Within MACE-MPA-0 (machine-learned potential), Cd5SnS5Se in P3m1 is found to have a minimum optical phonon frequency ω_min at the Γ point (imaginary modes negative) of 35.01 cm⁻¹.

Within EAM (force field), CoNiCu in P4/nmm is found to have a minimum optical phonon frequency ω_min at the Γ point (imaginary modes negative) of 98.01 cm⁻¹.

RaPtCl₆ in R3̄m was studied in BEEF-vdW, where its minimum optical phonon frequency ω_min at the Γ point (imaginary modes negative) equals -34.40 cm⁻¹.

Ba₅Sb₂OSe in P4/mmm was studied in SevenNet-0 (machine-learned potential), where its minimum optical phonon frequency ω_min at the Γ point (imaginary modes negative) equals -107.3 cm⁻¹.

cotunnite (PbCl2) in Pnma (+1.5% shear strain between [010] and [100]) was studied in PBEsol, where its minimum optical phonon frequency ω_min at the Γ point (imaginary modes negative) equals 23.90 cm⁻¹, its average electronic part of the relative permittivity equals 5.196 and its mean long-wavelength refractive index equals 2.280. As measured, unstrained PbCl2 (Pnma) has an electronic permittivity of 4.5 (square of refractive index). As measured, unstrained PbCl2 (cotunnite, Pnma) has a refractive index of 2.217 (at 589 nm, natural mineral).

Within PET-OMat-S (machine-learned potential), CaCuSb₂ in P4/nmm is found to have a minimum optical phonon frequency ω_min at the Γ point (imaginary modes negative) of -52.84 cm⁻¹.

Within MACE-MPA-0 (machine-learned potential), RuCo₂PdNi₄ in Pmmm is found to have a minimum optical phonon frequency ω_min at the Γ point (imaginary modes negative) of 117.9 cm⁻¹.

Within PBEsol, Pb4Ga4GeS12 in P-421c (+3.6% biaxial strain in the (001) plane, other dimensions held) is found to have a minimum optical phonon frequency ω_min at the Γ point (imaginary modes negative) of 22.33 cm⁻¹.